DFT results

crystal & system & method & remark & coverage-induced shift of the transition-state energy from its clean-surface value, both relative to the gas phase [eV] \\
\hline
reaction Ru(C2H5)Cp(CO)2* → Ru(C2H5)(CO)2* + (Cp)* on Ru(0001) precovered with 7.5 H per nm² & 1.59 nm² surface supercell & rev-vdW-DF2 & this method missed its lab check on clean surfaces' barriers; DFT didn't follow the whole path; the clean surface's value is doubtful; it binds differently on the clean surface & 0.20 \\